First-principles data

We ran transition-state theory on r2SCAN+rVV10 (no better than guessing on published processes) on the initial uptake of RuO4 after the inhibitor acetylacetone (enol) (100 Pa; a layer with a one-molecule gap in each cell wherever it stays) on bare Cu(111) versus methylated amorphous SiO2 (SiOCH model) with 2.8 Si-CH3 per nm² and 1.4 OH per nm² (p_precursor = 10 Pa) (remark: this method missed its lab check on sticking probabilities; first steps on ideal surfaces, not a film's selectivity; one patch of a glass that a learned potential made; the slab may have a lower form; this approach missed its lab check on selectivity; uptake on Cu(111) may be too high; uptake on SiOCH may be too low) and found that its log10[uptake rate on Cu(111) / uptake rate on SiOCH] at 150 °C is 13.2, its log10[uptake rate on Cu(111) / uptake rate on SiOCH] at 250 °C is 11.5 and its log10[uptake rate on Cu(111) / uptake rate on SiOCH] at 350 °C is 10.2.